Simulation summary

- trigonal Cd<sub>2</sub>Zn<sub>4</sub>S<sub>3</sub>Se<sub>3</sub> in P3m1, no. 156, neutral Zn monovacancy (site 4 of 4), 48-atom cell, from the pure elements: optB88-vdW (remark: doubtful: it includes the strain energy of another functional's geometry) formation enthalpy 3.0 eV